DFT results

HSE06 (partly with r²SCAN force constants) + T-matrix and Boltzmann transport gives beryllium incorporated on the indium sublattice (Be(In)) in bixbyite diindium trioxide (off-center Be at the In(C2) site, charge state -1, defect density 1e20 cm⁻³, electron-phonon scattering not included) (remark: the same calculation in r2SCAN missed its lab check on dopants that give free carriers; the defect's scattering is probably a little low) a lattice thermal conductivity at 300 K with a boundary scattering length of 20 nm of 3.36 W/mK, a lattice thermal conductivity at 300 K with a boundary scattering length of 100 nm of 5.34 W/mK and a lattice thermal conductivity at 300 K with a boundary scattering length of 1000 nm of 8.73 W/mK.
PBEsol (partly with r²SCAN force constants) + T-matrix and Boltzmann transport gives Zr on C's site in 3C-SiC [F-43m] (charge +2, Zr relaxed off the site, like an interstitial beside a vacancy, no free-carrier scattering, 1e20 defects/cm³) (remark: the same calculation in r2SCAN missed its lab check on dopants that give free carriers; the defect's scattering is probably a little low; may not be converged in the phonon mesh; from a small supercell, whose images affect the defect strongly) a phonon thermal conductivity at 300 K with defect-induced force-constant changes but no mass difference of 174 W/mK.
r²SCAN + T-matrix and Boltzmann transport gives Ti on Ga's site in beta-Ga2O3 [C2/m] (octahedral Ga site, charge +1, no free-carrier scattering, 1e20 defects/cm³, axes b < c < a) (remark: this method missed its lab check on dopants that give free carriers; the defect's scattering is probably a little low; the change in the bonds probably reaches beyond the atoms calculated) a κL along a at 300 K of 13.8 W/mK, a lattice contribution to the thermal conductivity along [010] at 300 K of 22.1 W/mK and a κ_lat normal to the ab plane at 300 K of 17.8 W/mK.
HSE06 (partly with r²SCAN force constants) + T-matrix and Boltzmann transport gives oxygen incorporated on the phosphorus sublattice (O(P)) in zinc blende aluminum monophosphide (off-centre O configuration, q = -1, n_def = 1 × 10^20 cm^-3, phonon–electron scattering omitted) (remark: the same calculation in r2SCAN missed its lab check on dopants that give free carriers; the defect's scattering is probably a little low) a phonon thermal conductivity at 300 K with defect-induced force-constant changes but no mass difference of 45.8 W/mK.
r²SCAN + T-matrix and Boltzmann transport gives Ba on Mg's site in MgO [Fm-3m] (neutral, 1e20 defects/cm³) (remark: this method missed its lab check) a κL (300 K, defect mass perturbation only) of 43.1 W/mK and a phonon thermal conductivity at 300 K with defect-induced force-constant changes but no mass difference of 35.8 W/mK.
r²SCAN + T-matrix and Boltzmann transport predicts that erbium on a lattice site in cubic diamond (C) (charge state -1, free-carrier scattering neglected, defect concentration 1 × 10²⁰ cm⁻³) (remark: this method missed its lab check on dopants that give free carriers) has a κL (300 K, defect mass perturbation only) of 500 W/mK and a phonon thermal conductivity at 300 K with defect-induced force-constant changes but no mass difference of 480 W/mK.
PBEsol (partly with r²SCAN force constants) + T-matrix and Boltzmann transport predicts that zinc incorporated on the silicon sublattice (Zn(Si)) in zinc blende GeSi (ordered structure, -2 charge state, defect concentration 1×10²⁰ cm⁻³, electron-phonon scattering neglected) (remark: the same calculation in r2SCAN missed its lab check on dopants that give free carriers; the real, disordered material conducts heat much less well) has a lattice thermal conductivity at 300 K with a boundary scattering length of 20 nm of 7.33 W/mK, a lattice thermal conductivity at 300 K with a boundary scattering length of 100 nm of 15.0 W/mK and a lattice thermal conductivity at 300 K with a boundary scattering length of 1000 nm of 28.1 W/mK.
PBEsol (partly with r²SCAN force constants) + T-matrix and Boltzmann transport predicts that an interstitial fluorine atom (F(i)) in α-gallium mononitride (direction-averaged, defect charge -1, carrier-phonon scattering not included) (remark: the same calculation in r2SCAN missed its lab check on dopants that give free carriers; the defect's scattering is probably a little low) has a lattice thermal conductivity (LTC) with 1 × 10^17 defects/cm^3 at T = 300 K of 224 W/mK, a κ_lat(300 K) at a defect concentration of 1×10¹⁸ cm⁻³ of 223 W/mK, a phonon contribution to the thermal conductivity at 300 K with 1 × 10¹⁹ defects per cm³ of 212 W/mK, a lattice thermal conductivity (LTC) with 1 × 10^20 defects/cm^3 at T = 300 K of 154 W/mK and a phononic thermal conductivity at 300 K with 1 × 10²¹ defects per cubic centimetre of 64.9 W/mK.
PBEsol (partly with r²SCAN force constants) + T-matrix and Boltzmann transport gives indium incorporated on the aluminum sublattice (In(Al)) in zinc blende aluminium arsenide (neutral charge state) (remark: the same calculation in r2SCAN missed its lab check) a lattice thermal conductivity (LTC) with 1 × 10^17 defects/cm^3 at T = 300 K of 70.3 W/mK, a κ_lat(300 K) at a defect concentration of 1×10¹⁸ cm⁻³ of 68.2 W/mK, a phonon contribution to the thermal conductivity at 300 K with 1 × 10¹⁹ defects per cm³ of 57.0 W/mK, a lattice thermal conductivity (LTC) with 1 × 10^20 defects/cm^3 at T = 300 K of 32.8 W/mK and a phononic thermal conductivity at 300 K with 1 × 10²¹ defects per cubic centimetre of 13.0 W/mK.
PBEsol (partly with r²SCAN force constants) + T-matrix and Boltzmann transport gives carbon incorporated on the oxygen sublattice (C(O)) in α-aluminum(III) oxide [R-3c] (charge state +4, off-site C (interstitial–vacancy-like), free-carrier scattering neglected, directionally averaged) (remark: the same calculation in r2SCAN missed its lab check on dopants that give free carriers; the defect's scattering is probably a little low) a lattice thermal conductivity (LTC) with 1 × 10^17 defects/cm^3 at T = 300 K of 36.4 W/mK, a κ_lat(300 K) at a defect concentration of 1×10¹⁸ cm⁻³ of 36.2 W/mK, a phonon contribution to the thermal conductivity at 300 K with 1 × 10¹⁹ defects per cm³ of 34.0 W/mK, a lattice thermal conductivity (LTC) with 1 × 10^20 defects/cm^3 at T = 300 K of 23.7 W/mK and a phononic thermal conductivity at 300 K with 1 × 10²¹ defects per cubic centimetre of 11.1 W/mK.
r²SCAN + T-matrix and Boltzmann transport gives tungsten incorporated on the boron sublattice (W(B)) in boron nitride (BN) [F-43m] (neutral charge state, 1 unpaired electron, defect concentration 1 × 10²⁰ cm⁻³) (remark: this method missed its lab check; leaves out scattering by the defect's spin or reorientation; the force constants are rough) a lattice thermal conductivity at 300 K with a boundary scattering length of 20 nm of 53.6 W/mK, a lattice thermal conductivity at 300 K with a boundary scattering length of 100 nm of 125 W/mK and a lattice thermal conductivity at 300 K with a boundary scattering length of 1000 nm of 203 W/mK.
HSE06 (partly with r²SCAN force constants) + T-matrix and Boltzmann transport gives platinum incorporated on the silicon sublattice (Pt(Si)) in beta-trisilicon tetranitride [P63/m] (off-centre Pt configuration, q = -4, n_def = 1 × 10^20 cm^-3, phonon–electron scattering omitted, directional avg.) (remark: the same calculation in r2SCAN missed its lab check on dopants that give free carriers; the defect's scattering is probably a little low; this method makes the pure crystal's conductivity far too high) a lattice thermal conductivity at 300 K with a boundary scattering length of 20 nm of 13.9 W/mK, a lattice thermal conductivity at 300 K with a boundary scattering length of 100 nm of 21.6 W/mK and a lattice thermal conductivity at 300 K with a boundary scattering length of 1000 nm of 28.5 W/mK.
HSE06 (partly with r²SCAN force constants) + T-matrix and Boltzmann transport gives carbon incorporated on the phosphorus sublattice (C(P)) in zinc blende gallium monophosphide [F-43m] (charge state -1, free-carrier scattering neglected, defect concentration 1 × 10²⁰ cm⁻³) (remark: the same calculation in r2SCAN missed its lab check on dopants that give free carriers; the defect's scattering is probably a little low) a lattice thermal conductivity at 300 K with a boundary scattering length of 20 nm of 7.28 W/mK, a lattice thermal conductivity at 300 K with a boundary scattering length of 100 nm of 18.5 W/mK and a lattice thermal conductivity at 300 K with a boundary scattering length of 1000 nm of 46.4 W/mK.